{"compound": "fcc Al symmetric tilt Σ5 (210)/[001] GB with Ni solute", "system": "0.89 nm² per solute atom", "method": "r2SCAN", "remark": "this method missed its lab check; may depend on the cell's size", "segregation energy from a substitutional site in bulk Al (negative if bound) (most stable site) [eV]": -0.99}